[r²SCAN] LiGaTi2O6 (space group Cm): electronic dielectric permittivity εel (r2SCAN meta-GGA) = 4.89
[r²SCAN] 4H-ZnS (space group P6_3mc): electronic dielectric permittivity εel (r2SCAN meta-GGA) = 5.41; vs experiment: ZnS (phase not stated): electronic permittivity = 5
[r²SCAN] NaRhS2 (space group R-3m): electronic dielectric permittivity εel (r2SCAN meta-GGA) = 9.60
[r²SCAN] monoclinic NaAsSeS (space group Pm): electronic dielectric permittivity εel (r2SCAN meta-GGA) = 12.01
[r²SCAN] orthorhombic SnB4S7 (space group Pmn2_1): electronic dielectric permittivity εel (r2SCAN meta-GGA) = 7.07
[r²SCAN] KBiCl4 (space group P-1): electronic dielectric permittivity εel (r2SCAN meta-GGA) = 3.55
[r²SCAN] orthorhombic Cu2RbI2Br (space group Imm2): electronic dielectric permittivity εel (r2SCAN meta-GGA) = 4.23
[r²SCAN] hexagonal MoWS4 (space group P-6m2): electronic dielectric permittivity εel (r2SCAN meta-GGA) = 11.40
[r²SCAN] alpha-BeSO4: electronic dielectric permittivity εel (r2SCAN meta-GGA) = 2.38
[r²SCAN] orthorhombic HfGa2ZnN4 (space group Pmn2_1): electronic dielectric permittivity εel (r2SCAN meta-GGA) = 5.83
[r²SCAN] rhombohedral Ga3AsS3 (space group R3m): electronic dielectric permittivity εel (r2SCAN meta-GGA) = 7.41
[r²SCAN] baddeleyite-type NbON: electronic dielectric permittivity εel (r2SCAN meta-GGA) = 9.39
[r²SCAN] orthorhombic AlZnON (space group Pca2_1): electronic dielectric permittivity εel (r2SCAN meta-GGA) = 4.11
[r²SCAN] tetragonal ZnPbRb2S4 (space group I-42m): electronic dielectric permittivity εel (r2SCAN meta-GGA) = 4.90
[r²SCAN] cubic NbSnBaRbO6 (space group F-43m): electronic dielectric permittivity εel (r2SCAN meta-GGA) = 4.60
[r²SCAN] trigonal In2TlI3 (space group P-3m1): electronic dielectric permittivity εel (r2SCAN meta-GGA) = 7.43
[r²SCAN] monoclinic In2SeS (space group Cc): electronic dielectric permittivity εel (r2SCAN meta-GGA) = 9.17
[r²SCAN] rhombohedral InZn2PSe2 (space group R3m): electronic dielectric permittivity εel (r2SCAN meta-GGA) = 7.29
[r²SCAN] Cs5TlSc2(BO3)4 (space group P1): electronic dielectric permittivity εel (r2SCAN meta-GGA) = 2.81
[r²SCAN] orthorhombic SnGeO4 (space group Cmmm): electronic dielectric permittivity εel (r2SCAN meta-GGA) = 4.14
[r²SCAN] orthorhombic SnHgCs2Te4 (space group Fddd): electronic dielectric permittivity εel (r2SCAN meta-GGA) = 6.50
[r²SCAN] monoclinic GaHgF5 (space group C2/c): electronic dielectric permittivity εel (r2SCAN meta-GGA) = 2.54
[r²SCAN] hexagonal MoW3Se8 (space group P-6m2): electronic dielectric permittivity εel (r2SCAN meta-GGA) = 12.37
[r²SCAN] monoclinic Cd2MgPI3 (space group Pm): electronic dielectric permittivity εel (r2SCAN meta-GGA) = 4.79
[r²SCAN] trigonal Al4Be6Si8C11N4 (space group P3m1): electronic dielectric permittivity εel (r2SCAN meta-GGA) = 5.98
[r²SCAN] YGeAsO6 (space group P312): electronic dielectric permittivity εel (r2SCAN meta-GGA) = 3.65
[r²SCAN] NiAs-type MgS: electronic dielectric permittivity εel (r2SCAN meta-GGA) = 4.94; vs experiment: MgS (rock-salt, Fm-3m): electronic permittivity = 5.11
[r²SCAN] wurtzite BeS: electronic dielectric permittivity εel (r2SCAN meta-GGA) = 4.94
[r²SCAN] cubic KSrGeNbO6 (space group F-43m): electronic dielectric permittivity εel (r2SCAN meta-GGA) = 4.55
[r²SCAN] Lu4In2O9 (space group P-3c1): electronic dielectric permittivity εel (r2SCAN meta-GGA) = 4.11
[r²SCAN] SrZn2F6 (space group P-31m): electronic dielectric permittivity εel (r2SCAN meta-GGA) = 2.18
[r²SCAN] ferroselite (FeSe2): electronic dielectric permittivity εel (r2SCAN meta-GGA) = 18.06